Q: What does r2SCAN+rVV10 give for Sn6Se5S in C2/m?
A: The real relative permittivity (n² − k²) at 633 nm is 16 and the ε2 at 633 nm is 39.

Task: estimate the r²SCAN result for HfZrNiAs in P21/m.
Answer: real relative permittivity (n² − k²) at 633 nm 2.9 and ε2 at 633 nm 15

Q: What does r²SCAN give for Sc3RhGa3Sn2 in P-62m?
A: The real relative permittivity (n² − k²) at 633 nm is 6.8 and the ε2 at 633 nm is 23.

Q: What does r²SCAN give for Ba3Cu4Al4 in I-43m?
A: The real relative permittivity (n² − k²) at 633 nm is -4.7 and the ε2 at 633 nm is 17.

Task: estimate the r²SCAN result for Pt4Cu3 in C2/m.
Answer: real relative permittivity (n² − k²) at 633 nm -17 and ε2 at 633 nm 23

Task: estimate the r²SCAN result for SrNi2Ir in R-3m.
Answer: real relative permittivity (n² − k²) at 633 nm -5.3 and ε2 at 633 nm 20

Q: What does r²SCAN give for La2PtZn in Amm2?
A: The real relative permittivity (n² − k²) at 633 nm is -7.4 and the ε2 at 633 nm is 12.

Task: estimate the r²SCAN result for SrIn2 in P63/mmc.
Answer: real relative permittivity (n² − k²) at 633 nm -14 and ε2 at 633 nm 50

Q: What does r²SCAN give for Y2Ir2In in Immm?
A: The real relative permittivity (n² − k²) at 633 nm is 2.7 and the ε2 at 633 nm is 14.

Q: What does r²SCAN give for Y2RuPt in P4/mmm?
A: The real relative permittivity (n² − k²) at 633 nm is -1.5 and the ε2 at 633 nm is 11.

Task: estimate the r²SCAN result for Sc4TiTa3N8 in R-3m.
Answer: real relative permittivity (n² − k²) at 633 nm -12 and ε2 at 633 nm 5.8

Task: estimate the r²SCAN result for HfZnSi in Pnma.
Answer: real relative permittivity (n² − k²) at 633 nm 4.3 and ε2 at 633 nm 24

Task: estimate the r²SCAN result for Ba3Pt2Zn4 in C2/m.
Answer: real relative permittivity (n² − k²) at 633 nm -6.3 and ε2 at 633 nm 12

Q: What does r²SCAN give for HfRh2Pd in P4/mmm?
A: The real relative permittivity (n² − k²) at 633 nm is 4.1 and the ε2 at 633 nm is 14.

Task: estimate the r²SCAN result for Y3Ni4Ga2 in C2/m.
Answer: real relative permittivity (n² − k²) at 633 nm -3.0 and ε2 at 633 nm 17

Task: estimate the r²SCAN result for HfZr2NiAu2Al3 in Amm2.
Answer: real relative permittivity (n² − k²) at 633 nm 3.9 and ε2 at 633 nm 23